When a bilayer with WS₂ on top of MoₓW₁₋ₓS₂ (x = 0.75) is calculated with r2SCAN+rVV10 with HSE06 band edges (remark: this method failed a lab check: barrier for holes), the valence band discontinuity ΔEv (positive if higher in Mo₀.₇₅W₀.₂₅S₂) is -0.289 eV.
When PtTeSe on WSe2 is calculated with r2SCAN+rVV10 with HSE06 band edges (remark: this method failed a lab check: barrier for holes), the valence band discontinuity ΔEv (positive if higher in WSe₂) is 0.329 eV.
We ran r2SCAN+rVV10 with HSE06 band edges on a bilayer with LaOBr on top of WSi₂N₄ (remark: this method failed a lab check: barrier for holes) and found that its valence band discontinuity ΔEv (positive if higher in WSi₂N₄) is 2.25 eV.
When a bilayer with CH on top of ZrS₂ is calculated with r2SCAN+rVV10 with HSE06 band edges (remark: unreliable, as it has next to no gap; this method failed a lab check: barrier for holes), the valence band discontinuity ΔEv (positive if higher in ZrS₂) is -1.09 eV.
We ran r2SCAN+rVV10 with HSE06 band edges on a bilayer with WTeS on top of PtTe₂ (remark: this method failed a lab check: barrier for holes) and found that its valence band discontinuity ΔEv (positive if higher in PtTe₂) is 1.35 eV.
When a bilayer with antimonene on top of HgI₂ is calculated with r2SCAN+rVV10 with HSE06 band edges (remark: this method failed a lab check: barrier for holes), the valence band discontinuity ΔEv (positive if higher in HgI₂) is -1.46 eV.
We ran r2SCAN+rVV10 with HSE06 band edges on MoSeS on WSTe (remark: unreliable, as it has next to no gap; this method failed a lab check: barrier for holes) and found that its valence band discontinuity ΔEv (positive if higher in WSTe) is 1.43 eV.
When a bilayer with BN on top of MgAl₂S₄ is calculated with r2SCAN+rVV10 with HSE06 band edges (remark: this method failed a lab check: barrier for holes), the valence band discontinuity ΔEv (positive if higher in MgAl₂S₄) is 0.742 eV.
When a bilayer with HfNCl on top of ZrNI is calculated with r2SCAN+rVV10 with HSE06 band edges (remark: this method failed a lab check: barrier for holes), the valence band discontinuity ΔEv (positive if higher in ZrNI) is 2.12 eV.
When a bilayer with PtSeS on top of PtSTe is calculated with r2SCAN+rVV10 with HSE06 band edges (remark: this method failed a lab check: barrier for holes), the valence band discontinuity ΔEv (positive if higher in PtSTe) is 1.40 eV.
We ran r2SCAN+rVV10 with HSE06 band edges on PbI2 on GeSe (remark: this method failed a lab check: barrier for holes) and found that its valence band discontinuity ΔEv (positive if higher in GeSe) is 1.81 eV.
When a bilayer with InSe on top of Cu₂WS₄ is calculated with r2SCAN+rVV10 with HSE06 band edges (remark: this method failed a lab check: barrier for holes), the valence band discontinuity ΔEv (positive if higher in Cu₂WS₄) is 0.124 eV.